{"formula": "CaGaSbO5", "sg": "C2/c", "xc": "r2SCAN + spin-orbit coupling", "valence-band spin splitting Δv [meV]": 0.00, "coefficient α of the SOC-induced valence-band spin splitting [eV Å]": 0.00, "spin-splitting energy ΔE (CB) [meV]": 0.00, "conduction-band spin-splitting constant α [eV Å]": 0.00}
{"formula": "EuCrAmSnO6", "sg": "F-43m", "xc": "r2SCAN+U", "magnetisation μ0M [T]": 0.94, "spin polarization at the Fermi level [%]": 100}
{"formula": "RbCd4P3", "sg": "R-3m", "xc": "r2SCAN + spin-orbit coupling", "valence-band spin splitting Δv [meV]": 0.00, "coefficient α of the SOC-induced valence-band spin splitting [eV Å]": 0.00, "spin-splitting energy ΔE (CB) [meV]": 0.00, "conduction-band spin-splitting constant α [eV Å]": 0.00}
{"formula": "Zr2Co2Ir2ZnIn", "sg": "P-4m2", "xc": "r2SCAN", "average Bader volume of Zr [Å³]": 12.5, "average Bader volume of Co [Å³]": 14.1, "average Bader volume of Ir [Å³]": 22.5, "average Bader volume of Zn [Å³]": 12.3, "average Bader volume of In [Å³]": 15.7}